Simulation summary

Compound & Case & Functional & Remark & Gibbs free energy change ΔG on going from the separated reactants to the second TS (Si–O scission) at 25 °C [kJ mol⁻¹] \\
\hline
aqueous Si(OSiH$_{3}$)F$_{2}$-OSiH$_{3}$ + F⁻ reaction (Si–O cleavage, SiO$_{2}$ cluster model) & no further explicit solvent waters, etchant at 1 M, associative pathway & LC-ωPBE-D3(BJ)/SMD//B3LYP-D4 & this method missed its lab check; no saddle was found, so a constrained structure stands in for it; in ωB97M-V/SMD it lies below a neighboring minimum, so is no barrier from that side; with so few waters the separated reactants lie too high, so the etchant seems too reactive & 40.1 \\